We ran DFT-r2SCAN on Al3ScN4 in Cm and found that its r2SCAN bandgap divided by the mean electron effective mass is 12.41 eV/mₑ.